Calculated properties

crystal  system  functional  remark  enthalpy at 298 K relative to the separated reactants [kJ/mol]
intermediate of the gas-phase reaction Ru(C2H5)Cp(CO)2 + C6H5OH → Ru(OC6H5)Cp(CO)2 + C2H6  singlet, whose only reacting bonds are the old Ru-C and the new H-C, off the path; second reactant: a molecular model of a phenolic hydroxyl; surface modeled: an oxidised carbon mask, or a resist  PBE0-D3(BJ)//ωB97X-D3(BJ)  not checked against measurements  153.8
entrance-channel complex of the gas-phase ScBr3 + H2O2 → Sc(OOH)Br2 + HBr protolysis  singlet spin state  r2SCAN-D4//ωB97X-D3(BJ)  not checked against measurements  -116.2
complex of RuHCl3 with Al(CH3)2Cl formed when RuCl4 and AlH(CH3)2 exchange ligands in the gas phase  singlet spin state  PW6B95-D3(BJ)//ωB97X-D3(BJ)  not checked against measurements; a ground state's spin is unsure; spin-contaminated  -254.9
product complex of the gas-phase abstraction Cu(iPr-amd) + O → Cu(CH3CH(CH3)NC(CH3)NC(CH3)CH3) + OH  triplet; iPr-amd: N,N'-diisopropylacetamidinate  PW6B95-D3(BJ)//ωB97X-D3(BJ)  not checked against measurements  -359.2
complex of GaH2(C2H5) with AlH2(C2H5) formed when GaH(C2H5)2 and AlH3 exchange ligands in the gas phase  singlet spin state  PW6B95-D3(BJ)//ωB97X-D3(BJ)  not checked against measurements  -142.8
the reactant complex of the gas-phase protolysis MoCp2Cl2 + N2H4 → Mo(NH2NH)Cp2Cl + HCl  singlet  PW6B95-D3(BJ)//ωB97X-D3(BJ)  not checked against measurements  -34.3
entrance-channel complex of the gas-phase WO(CH3O)3Cl + CH3OH → WO(CH3O)4 + HCl protolysis  singlet spin state  PW6B95-D3(BJ)//ωB97X-D3(BJ)  not checked against measurements  -56.8
reactant complex of the gas-phase ligand exchange Ru(CH2CHCH2)2(cod) + Al(CH3)3 → Ru(CH2CHCH2)(CH3)(cod) + Al(CH2CHCH2)(CH3)2  singlet; cod: 1,5-cyclooctadiene  PBE0-D3(BJ)//ωB97X-D3(BJ)  not checked against measurements  -35.1
entrance-channel complex of the gas-phase TaCl5 + CH3SH → Ta(CH3S)Cl4 + HCl protolysis  singlet spin state  ωB97M-V//ωB97X-D3(BJ)  not checked against measurements  -72.8
product complex of the gas-phase protolysis Rh(cod)Cp + HBr → Rh(cod)Br + CpH  singlet; cod: 1,5-cyclooctadiene  ωB97M-V//ωB97X-D3(BJ)  not checked against measurements  -22.1
reactant complex of the gas-phase ligand exchange Sc(N(CH3)2)3 + SiH2Cl2 → Sc(N(CH3)2)2Cl + SiH2ClN(CH3)2  singlet spin state  ωB97M-V//ωB97X-D3(BJ)  not checked against measurements  -74.1
entrance-channel complex of the gas-phase Nb(CH3)3Cl2 + HCOOH → Nb(HCOO)(CH3)3Cl + HCl protolysis  singlet spin state  PBE0-D3(BJ)//ωB97X-D3(BJ)  not checked against measurements  -29.3